formula & system & theory & remark & total electron ionization (EI) cross-section maximum [Å²] & electron impact energy at maximum σ$_{ion}$ [eV] \\
\hline
gaseous SiH3(iPr) & name: isopropylsilane & binary-encounter-Bethe (BEB) theory on Hartree-Fock orbitals with an ωB97M-V threshold & not checked against measurements & 12.4 & 70 \\
gaseous GaEtCl2 & name: dichloro(ethyl)gallium & binary-encounter-Bethe (BEB) theory on Hartree-Fock orbitals with an ωB97M-V threshold & not checked against measurements & 14.1 & 74 \\